CdMgSe2Te4Zn4 in C222 / DFT (PBEsol) / calculated lowest direct bandgap: 1.080 eV